Computed values

compound & symmetry & case & method & remark & result \\
\hline
Ba4TeSeH4 & Cmmm & - & r²SCAN & doubtful & reciprocal of the direction-averaged inverse hole effective mass 1.753 mₑ \\
InGa$_{6}$P$_{5}$As$_{2}$ & No. 160 & neutral vacant gallium site (site 1 of 6), 42-atom cell, chemical potentials of the pure elements & BEEF-vdW & doubtful: it includes the strain energy of another functional's geometry & defect formation energy 4.04 eV \\
VMo4Ir5 & P4/mmm & (101) surface, 10.8 Å film & HISS & doubtful: it includes the strain energy of another functional's geometry & γ$_{surf}$ 3.54 J/m2 \\
plutonium oxide PuO$_{2}$ & No. 225 & nitrogen dopant on an oxygen site, site fraction 1/16 & HSE06 & doubtful: the cells may be in different spin or electronic states, so their differences needn't come from the stated change & N(E) within ~0.4 eV of E$_{F}$ 0.167 states/eV per atom \\
Y2PtGa2 & C2/m & (010) surface, 6.4 Å film & PBEsol & - & γ$_{surf}$ 1.56 J/m2 \\
intermetallic Zr$_{5}$Mo & No. 123 & (110) slab, 4.7 Å thick film & PBEsol & - & N(E) within ~0.2 eV of E$_{F}$ 1.207 states/eV per atom \\
nickel germanide Ni$_{2}$Ge & No. 194 & manganese dopant on a germanium site, Mn doping level: 25% & rMS-RPBEl & - & N(E) within ~0.4 eV of E$_{F}$ 0.646 states/eV per atom; spin polarisation in the vicinity of the Fermi level -8.05 %; net μ$_{spin}$ per cell 5.102 μB; maximum local spin moment 3.628 μB \\
intermetallic Mg$_{4}$Pt$_{5}$Cu & No. 123 & - & PBEsol & - & lowest optical-branch frequency at the BZ center (negative for an imaginary mode) 46.90 1/cm \\
ordered In$_{0.6}$Al$_{0.4}$Sb & No. 8 & - & evGW0@PBEsol & - & computed widest gap in the density of states around E$_{F}$ 0.858 eV; computed E$_{gap}$ (HOMO-LUMO) 0.858 eV \\
intermetallic Cu$_{5}$Sn & No. 155 & - & PBEsol & - & cell volume per atom 13.0 Å³/atom \\
hafnium oxide Hf$_{4}$O & No. 43 & - & HISS & - & computed band-gap energy 0.00 eV \\
intermetallic Sc$_{2}$CuGa$_{2}$ & No. 127 & - & r²SCAN & - & E$_{f}$ -0.56 eV/atom \\
hafnium tungsten ruthenium carbide HfWRuC & No. 187 & neutral native tungsten interstitial, 32-atom cell, chemical potentials of the pure elements & HSE06 & doubtful: it includes the strain energy of another functional's geometry & defect formation energy 1.43 eV \\
VNbO4 & P2/c & (001) surface, 10.0 Å film & v2-sregTM & - & ionization potential 4.87 eV \\
barium titanium oxide Ba$_{3}$Ti$_{2}$O$_{6}$ & No. 139 & tin dopant on a titanium site, site fraction 1/6 & r²SCAN & - & a 4.057 angstrom; lattice parameter c 21.46 angstrom; doped-site bond distance d$_{avg}$, averaged over the 5 nearest neighbours 2.201 angstrom; change in average atomic volume 2.203 % \\
barium platinum oxide Ba$_{3}$PtO$_{4}$ & No. 139 & lithium dopant on a platinum site, site fraction 1/4 & r²SCAN & - & substitution energy 0.15 eV \\
niobium tin sulfide Nb$_{6}$SnS$_{8}$ & No. 147 & neutral vacant sulfur site (6-fold site), 30 atoms/cell & vdW-DF-cx & doubtful & N(E) within ~0.4 eV of E$_{F}$ 0.337 states/eV per atom \\
intermetallic Zr$_{2}$In$_{9}$ & No. 164 & - & r²SCAN & - & N(E) within ~0.4 eV of E$_{F}$ 0.413 states/eV per atom \\
hexagonal Ni$_{3}$N & - & phosphorus dopant on a nitrogen site, P doping level: 16.7% & PBEsol & - & N(E) within ~0.4 eV of E$_{F}$ 0.688 states/eV per atom \\
titanium platinum nickel silicide Ti$_{3}$Pt$_{2}$NiSi$_{3}$ & No. 44 & - & HSE06 & - & computed band-gap energy 1.24 eV \\
Ga3AlPAs3 & P3m1 & (11-20) surface, 7.9 Å film & AM05 & - & computed E$_{g}$^dir 1.807 eV \\
Bi$_{2}$O$_{2}$S & No. 15 & lead dopant on a bismuth site, site fraction 1/16 & LDA & doubtful: the moment doesn't fit the electron count, so bands are partly filled on this k-mesh & net μ$_{spin}$ per cell 0.541 μB; maximum local spin moment 0.084 μB \\
intermetallic TaW$_{5}$ & No. 12 & - & PET-MAD-S 1.6 (machine-learned potential) & - & lowest optical-branch frequency at the BZ center (negative for an imaginary mode) 124.1 1/cm \\
sodium lithium nickel oxide NaLiNiO$_{2}$ & No. 156 & - & r²SCAN & - & N(E) within ~0.4 eV of E$_{F}$ 0.255 states/eV per atom; spin polarisation in the vicinity of the Fermi level -99.80 %; maximum local spin moment 1.546 μB \\